Calculated properties

- amorphous W60Si15N25, melt-quenched: PBEsol (remark: a learned potential made the glass) typical distance from Si to the nearest Si 2.71 Å, typical distance from Si to the nearest N 2.85 Å, typical distance from Si to the nearest W 2.49 Å, typical distance from N to the nearest N 2.60 Å, typical distance from N to the nearest W 2.01 Å, typical distance from W to the nearest W 2.68 Å
- TiSi (titanium monosilicide) in Pnma, No. 62, randomly located silicon vacancy defects (V_Si), 3.1 per 100 lattice sites, or 6% of the Si sites, begun with parallel moments: PBEsol (remark: relaxed without spin) typical distance from Si to the nearest Si 2.38 Å, typical distance from Si to the nearest Ti 2.54 Å, typical distance from Ti to the nearest Ti 3.15 Å
- W$_{36}$Si$_{24}$C$_{40}$ in amorphous form, melt-quenched: PBEsol (remark: some light atoms bonded to each other; a learned potential made the glass) typical distance from Si to the nearest Si 2.51 Å, typical distance from Si to the nearest W 2.51 Å, typical distance from Si to the nearest C 1.93 Å, typical distance from W to the nearest W 2.77 Å, typical distance from W to the nearest C 2.08 Å, typical distance from C to the nearest C 2.45 Å